Task: estimate the rVV10 result for P incorporated on the S sublattice (site 3 of 5) in trigonal Sn$_4$PtS$_{10}$ (space group No. 164) (substitution level 1/30).
Answer: substitution energy E$_{sub}$ 2.11 eV

Task: estimate the SG4 result for a neutral Pd self-interstitial in tetragonal La$_2$ZrPd$_9$ (space group No. 123) (24-atom supercell, elemental reference states).
Answer: formation enthalpy 2.42 eV